DFT results

the loss of Br⁻ from CClBrI2 on gas-phase electron attachment to leave neutral CClI2 was studied in ωB97M-V//ωB97X-D3(BJ) (remark: not checked against measurements), where its 0 K thermochemical threshold energy equals -1.07 eV.

Within r2SCAN-D4//ωB97X-D3(BJ), the gas-phase dissociative ionization e⁻ + MnMe(CO)3 → MnMe(CO)2 + CO⁺ + 2 e⁻ (remark: not checked against measurements; a ground state's spin is unsure) is found to have a 0 K thermochemical threshold energy of 15.53 eV.

Within B2GP-PLYP-D3(BJ)//ωB97X-D3(BJ), electron-impact cracking of SiH2FBr gas to SiH2Br⁺ + F + 2e⁻ (remark: not checked against measurements) is found to have a 0 K thermochemical threshold energy of 14.19 eV.

the gas-phase dissociative electron attachment e⁻ + CH2Br → CH2 + Br⁻ was studied in r2SCAN-D4//ωB97X-D3(BJ) (remark: not checked against measurements), where its 0 K thermochemical threshold energy equals 0.07 eV.

the gas-phase dissociative ionization e⁻ + V(OMe)2 → V(OMe) + OCH3⁺ (rearranged) + 2 e⁻ was studied in CCSD(T)//ωB97X-D3(BJ) (remark: not checked against measurements), where its 0 K thermochemical threshold energy equals 12.24 eV.

the polar dissociation of an isolated GeFCl molecule to GeCl⁺ and F⁻ by electron impact was studied in PBE0-D3(BJ)//ωB97X-D3(BJ) (remark: not checked against measurements), where its 0 K thermochemical threshold energy equals 9.50 eV.

Within PBE0-D3(BJ)//ωB97X-D3(BJ), the gas-phase ion-pair formation e⁻ + SbH3 → SbH2⁺ + H⁻ + e⁻ (remark: not checked against measurements) is found to have a 0 K thermochemical threshold energy of 10.86 eV.

the gas-phase dissociative electron attachment e⁻ + InCpCl2 → InCpCl⁻ (rearranged) + Cl was studied in ωB97M-V//ωB97X-D3(BJ) (remark: not checked against measurements), where its 0 K thermochemical threshold energy equals 0.61 eV.

the gas-phase dissociative ionization e⁻ + Ta(NEtMe)2 → Ta(NEtMe) + NEtMe⁺ (rearranged) + 2 e⁻ was studied in r2SCAN-D4//ωB97X-D3(BJ) (remark: not checked against measurements), where its 0 K thermochemical threshold energy equals 9.22 eV.

Within PBE0-D3(BJ)//ωB97X-D3(BJ), the gas-phase ion-pair formation e⁻ + TaH3 → TaH2⁺ + H⁻ + e⁻ (remark: not checked against measurements) is found to have a 0 K thermochemical threshold energy of 9.93 eV.

Within r2SCAN-D4//ωB97X-D3(BJ), electron-impact cracking of CdI2 gas to CdI⁺ + I + 2e⁻ (remark: not checked against measurements) is found to have a 0 K thermochemical threshold energy of 11.07 eV.

Within CCSD(T)//ωB97X-D3(BJ), the gas-phase ion-pair formation e⁻ + CuFCl → CuCl⁺ + F⁻ + e⁻ (remark: not checked against measurements) is found to have a 0 K thermochemical threshold energy of 10.14 eV.

Within r2SCAN-D4//ωB97X-D3(BJ), the gas-phase dissociative ionization e⁻ + MgCl(NH2) → Mg(NH2)⁺ + Cl + 2 e⁻ (remark: not checked against measurements) is found to have a 0 K thermochemical threshold energy of 11.97 eV.

the gas-phase dissociative electron attachment e⁻ + TiOF → TiO + F⁻ was studied in PBE0-D3(BJ)//ωB97X-D3(BJ) (remark: not checked against measurements), where its 0 K thermochemical threshold energy equals 2.46 eV.

Within B2GP-PLYP-D3(BJ)//ωB97X-D3(BJ), the gas-phase dissociative electron attachment e⁻ + MeSO3H → CH3SO3 + H⁻ (parent molecule: methanesulfonic acid) (remark: not checked against measurements) is found to have a 0 K thermochemical threshold energy of 4.03 eV.

Within PBE0-D3(BJ)//ωB97X-D3(BJ), the gas-phase ion-pair formation e⁻ + CF3CH=CHF → CF3CHCF⁺ (rearranged) + H⁻ + e⁻ (parent molecule: (E)-1,3,3,3-tetrafluoropropene) (remark: not checked against measurements) is found to have a 0 K thermochemical threshold energy of 10.96 eV.

Within r2SCAN-D4//ωB97X-D3(BJ), the gas-phase dissociative electron attachment e⁻ + RhCp(CO)(PMe3) → Rh(CO)(PMe3)⁻ + Cp (remark: not checked against measurements) is found to have a 0 K thermochemical threshold energy of 2.50 eV.

F⁺ fragment ion production via e⁻ + RuF2Cl2 → RuFCl2 + F⁺ + 2e⁻ in the gas phase was studied in CCSD(T)//ωB97X-D3(BJ) (remark: not checked against measurements; some of this molecule's thresholds have a large triples correction; a ground state's spin is unsure), where its 0 K thermochemical threshold energy equals 20.43 eV.

Within r2SCAN-D4//ωB97X-D3(BJ), the gas-phase dissociative electron attachment e⁻ + AlCl(OSiMe3) → AlCl⁻ + OSiMe3 (remark: not checked against measurements) is found to have a 0 K thermochemical threshold energy of 3.49 eV.

Within B2GP-PLYP-D3(BJ)//ωB97X-D3(BJ), the gas-phase dissociative ionization e⁻ + MoCl2(PMe3)2 → MoCl2(PMe3) + PMe3⁺ + 2 e⁻ (remark: not checked against measurements; a ground state's spin is unsure) is found to have a 0 K thermochemical threshold energy of 9.31 eV.

Within PBE0-D3(BJ)//ωB97X-D3(BJ), the gas-phase dissociative ionization e⁻ + SiF2(OSiMe3) → SiF(OSiMe3) + F⁺ + 2 e⁻ (remark: not checked against measurements) is found to have a 0 K thermochemical threshold energy of 22.02 eV.

Within PBE0-D3(BJ)//ωB97X-D3(BJ), the gas-phase dissociative ionization e⁻ + Zr(OtBu)3 → Zr(OtBu)2⁺ + OtBu + 2 e⁻ (remark: not checked against measurements) is found to have a 0 K thermochemical threshold energy of 10.56 eV.

Within ωB97M-V//ωB97X-D3(BJ), the gas-phase dissociative ionization e⁻ + Ir(CO) → Ir + CO⁺ + 2 e⁻ (remark: not checked against measurements) is found to have a 0 K thermochemical threshold energy of 16.70 eV.

the gas-phase ion-pair formation e⁻ + Hf(OMe)4(AsH3) → Hf(OMe)4⁻ + AsH3⁺ + e⁻ was studied in PBE0-D3(BJ)//ωB97X-D3(BJ) (remark: not checked against measurements), where its 0 K thermochemical threshold energy equals 10.48 eV.